Computed values

| formula | space group | system | functional | computed lowest direct bandgap [eV] |
|---|---|---|---|---|
| Pb$_2$Pt$_3$Ti$_3$Si | P3m1 | - | hybrid DFT (HSE06) | 1.519 |
| wurtz-stannite Cu$_2$MgSiSe$_4$ | - | uniaxially strained by +1.2% along [010] | hybrid DFT (HSE06) | 2.104 |
| Na$_3$TeF | Pm-3m | uniaxially strained by +2.4% along [111] | hybrid DFT (HSE06) | 3.391 |
| boron monoselenide | R-3m | using the BS cell parameters | DFT (LDA) | 3.322 |